Simulation summary

rhombohedral BaSr<sub>2</sub>V<sub>2</sub>O<sub>8</sub> [R-3m] | HSE | volume 14.6 Å³/atom
orthorhombic BiInS<sub>3</sub> [Pnma] | r2SCAN+rVV10 | volume 23.9 Å³/atom
rhombohedral Ba<sub>4</sub>YBi<sub>2</sub>TaO<sub>12</sub> [R3] | the Bethe-Salpeter equation (on r2SCAN's bands) | BSE binding energy of the lowest singlet exciton 0.395 eV | E(S<sub>1</sub>) − E(T<sub>1</sub>) 188.0 meV | first bright exciton's oscillator strength in its most strongly absorbed polarisation 2.5 per nm³ | total oscillator strength of the lowest bright exciton 1.64 per nm³ | offset above S<sub>1</sub> of the lowest singlet exciton that is not optically dark 0.000 meV | E(first bright exciton) − E(S<sub>1</sub>) 0.000 meV
orthorhombic IrP<sub>2</sub> [Fdd2] | an optimally tuned hybrid (PBE-based, with a spin-orbit correction) | calculated E<sub>g</sub>,dir − E<sub>g</sub>,fund (OT hybrid functional) 0.50 eV